bare Rh(111), surface Rh atom (bonded to 9 Rh, and to Cl of the adsorbate; level with the adsorbate-free surface's top heavy atom; one of 6 alike) beside reacted MoOCl4 (split into Cl2MoO (on Rh) and 2 × Cl (on Rh)), coverage 1.01 per nm² | RPBE ΔSCF on r²SCAN+rVV10 geometries (remark: its lab check passed, but had no case like this; other products may be lower) | E$_{B}$(Rh 3d5/2) (E$_{F}$ = 0, calibrated to one experimental line) 306.92 eV | Rh 3d5/2 binding energy shift relative to the substrate peak -0.30 eV